Ba2HfS4(110) [I4/mmm]/La2Zr2O7(110) [Fd-3m] junction | r2SCAN+rVV10 with HSE06 band edges | valence band offset of Ba2HfS4 with respect to La2Zr2O7 1.50 eV | conduction band offset of Ba2HfS4 with respect to La2Zr2O7 -2.43 eV